- Ag3SnSe4 in Fmm2: DFT-PBEsol N(E) within ~0.4 eV of E<sub>F</sub> 0.492 states/eV per atom
- Au<sub>8</sub>Pd<sub>4</sub>Ca in C2/m: DFT (LDA) N(E) within ~0.4 eV of E<sub>F</sub> 0.401 states/eV per atom
- Zn<sub>2</sub>CaSrSi<sub>2</sub> in P-3m1, neutral zinc on the silicon site, 24-site supercell: HSE12s N(E) within ~0.4 eV of E<sub>F</sub> 0.245 states/eV per atom
- Sc5Ge3 in P63/mcm, Ta substituting for Ge, 1 in 12: DFT-HSE06 N(E) within ~0.4 eV of E<sub>F</sub> 0.453 states/eV per atom
- MgZnGa in C2/m, neutral Ar interstitial, 24-atom cell: DFT-HSE06 N(E) within ~0.4 eV of E<sub>F</sub> 0.267 states/eV per atom
- AlCu<sub>2</sub>CaS<sub>4</sub> in I-42m, cadmium dopant on an aluminum site, 1/4 substitution: AM05 N(E) within ~0.4 eV of E<sub>F</sub> 0.362 states/eV per atom
- Cu<sub>2</sub>Co<sub>3</sub>Y in P6/mmm, neutral copper monovacancy, 36-site supercell: DFT-PBEsol N(E) within ~0.4 eV of E<sub>F</sub> 0.935 states/eV per atom, spin polarization around the Fermi energy -51.39 %, net spin magnetisation per cell 21.74 Bohr magnetons, largest on-site spin moment 1.385 Bohr magnetons
- NiCo<sub>3</sub>Ti<sub>8</sub> in C2/m: DFT-r2SCAN N(E) within ~0.4 eV of E<sub>F</sub> 0.835 states/eV per atom, spin polarization around the Fermi energy 4.51 %, largest on-site spin moment 1.260 Bohr magnetons, mixing enthalpy with respect to I4/mmm Ti<sub>2</sub>Co and I4/mmm Ti<sub>2</sub>Ni 5.470 meV/atom